{"compound": "α-cristobalite SiO₂(101) slab terminated by 4.9 single Si–OH groups per nm² of surface", "system": "etch step (*O)SnF3 + HF(g) + H2O(g) → *OH + H2O(g) + SnF4(g) (HF breaking the last Sn-O back bond, with H2O as the proton's relay; once the site has reacted with 2 HF; Sn in place of the reacting Si atom; the site also has a dative bond to *OH), 1.63 nm² slab model", "method": "HSE06-D3(BJ)//r2SCAN+rVV10", "remark": "r2SCAN+rVV10 missed its lab check on barriers; a barrierless path may exist; a higher saddle may lie on the way; a lower adsorbed state, with the proton already passed, may exist; a proton is already shared or passed in the adsorbed state; the saddle covers only a later part of the step", "forward barrier from the adsorbed state [eV]": 1.18}